Compound	Case	Theory	Remark	Initial-state O 1s core-level binding energy shift relative to the O average in the defect-free film [eV]	Initial-state O 1s core-level binding energy shift relative to the same atom in the defect-free structure [eV]
amorphous InGaZnO4	O atom (bonded to 1 In, 2 Ga and 1 Zn; 2.86 Å from the defect) at interstitial H (charge -1; as H on metal; nearest metals Ga at 1.6 Å, Zn at 1.8 Å, Zn at 2.9 Å, Ga at 3.1 Å and Zn at 3.5 Å)	DFT-r2SCAN	not checked against measurements; a learned potential made the glass; usually not the lowest form at this charge; includes a lasting rearrangement of the glass; without the cell's charged background, about 0.2 eV higher per unit of positive charge; with the core hole its sign may differ	0.28	-0.18